First-principles data

Compound, Symmetry, System, Method, Strain component in the direction normal to (0001) [%]
Pt3Cu4, "R3m, No. 160", +1% equibiaxial strain in (0001), r2SCAN, -0.923
MgVBr6, "R-3, No. 148", -1.5% equibiaxial strain in (0001), r2SCAN, 0.938
PtMo2Se2Te4, "P-6m2, No. 187", -2% equibiaxial strain in (0001), r2SCAN+rVV10, 1.517
W2S2SeTe, "P3m1, No. 156", -1% equibiaxial strain in (0001), r2SCAN+D3(BJ), 0.392
HgP2, P63/mmc, +3% biaxial strain in the (0001) plane, HSE06+D3, -0.836
SrB2PtO6, "R-3, No. 148", -3.6% equibiaxial strain in (0001), HSE06, 4.661
GeBi6Te10, R-3m, -3.6% biaxial strain in the (0001) plane, r2SCAN+D3(BJ), 3.796
WTiS2Se2, "P-6m2, No. 187", -2.4% equibiaxial strain in (0001), r2SCAN+D3(BJ), 1.147
Au2AgIn2Sn, "R3m, No. 160", -2.4% equibiaxial strain in (0001), r2SCAN, 3.163
Ca2Ni6SnC, "R-3m, No. 166", -2.4% equibiaxial strain in (0001), r2SCAN, 2.357
Au9InSn2, "P-6m2, No. 187", -1.5% equibiaxial strain in (0001), r2SCAN, 1.983
Ti2Si5C7, "R3m, No. 160", -1.5% equibiaxial strain in (0001), r2SCAN, 0.589
lanthanum cobaltate, "R-3c, No. 167", -1% equibiaxial strain in (0001), r2SCAN, 0.810
manganese disulphide, "P63mc, No. 186", -3.6% equibiaxial strain in (0001), rev-vdW-DF2, 4.924
Zr2GeC MAX phase, -, +2.25% equibiaxial strain in (0001), r2SCAN, -1.627
ordered HfSe1.8Te0.2, "P3m1, No. 156", -2% equibiaxial strain in (0001), r2SCAN+D3(BJ), 0.881
beta-As2Te3, R-3m, +2.25% biaxial strain in the (0001) plane, HSE06+D3, -2.804
Gd2CN2O2, "P-3m1, No. 164", +0.75% equibiaxial strain in (0001), PBEsol, -0.580
Zr4Ir2Co, "R-3m, No. 166", -2% equibiaxial strain in (0001), PBEsol, 3.090
SrCu, "R-3m, No. 166", +0.75% equibiaxial strain in (0001), r2SCAN, -0.457
Ga4AlN2As3, R3m, -1% biaxial strain in the (0001) plane, r2SCAN, 0.488
Zr3S3Se2Te, "P3m1, No. 156", -1.6% equibiaxial strain in (0001), r2SCAN+D3(BJ), 0.822
Hf2SnS5Te, P3m1, +3% biaxial strain in the (0001) plane, r2SCAN+D3(BJ), -1.642
TiSe2, P63mc, -1% biaxial strain in the (0001) plane, r2SCAN+D3(BJ), 0.531
C40 tantalum disilicide, "P6422, No. 181", +1.5% equibiaxial strain in (0001), r2SCAN, -0.488
Hf4N3, "R-3m, No. 166", +3% equibiaxial strain in (0001), r2SCAN, -1.798
Ga2B2P3Sb, "R3m, No. 160", +3% equibiaxial strain in (0001), HSE06, -0.982
CaPd4O8, "R-3m, No. 166", -3% equibiaxial strain in (0001), r2SCAN, 3.335
RaPtCl6, "R-3m, No. 166", +1.5% equibiaxial strain in (0001), HSE06, -0.694
W4Mo3, "R-3m, No. 166", -1.2% equibiaxial strain in (0001), r2SCAN, 1.119
MnCo4In3, "R-3m, No. 166", +1.5% equibiaxial strain in (0001), PBEsol, -0.899
HfZrSi2C4, "P3m1, No. 156", +4.5% equibiaxial strain in (0001), r2SCAN, -2.745